DFT results

crystal	space group	system	functional	E_sol(Br_N) [eV]	E_sol(Br_N) at the solubility limit [eV]	change in supercell volume on replacing one nitrogen atom with bromine [Å³]
Hf1 N6 Ti4	Cmcm, #63	dilute Br dopant	r²SCAN	3.26	4.61	13.3
ordered Zr₀.₁₂₅Ti₀.₈₇₅N	Fm3̄m, #225	dilute Br dopant	r²SCAN	2.78	4.59	16.2
B1 Hf2 N1	Cmcm, #63	dilute Br dopant	r²SCAN	3.25	5.55	15.7